{"compound": "HfZrO4", "space_group": "Pc", "system": "Sc on Hf's site next to Y on Zr's site, polar orthorhombic phase, Hf and Zr in alternate (001) planes, charge -1, spin 1/2, about C1 symmetry", "method": "r²SCAN on HSE06 geometries", "remark": "this charge is never the stable one", "combined contribution of all hafnium atoms to the net spin magnetisation [electrons]": -0.01, "combined contribution of all oxygen atoms to the net spin magnetisation [electrons]": 1.04, "combined contribution of all scandium atoms to the net spin magnetisation [electrons]": -0.01, "combined contribution of all yttrium atoms to the net spin magnetisation [electrons]": 0.00, "combined contribution of all zirconium atoms to the net spin magnetisation [electrons]": -0.01}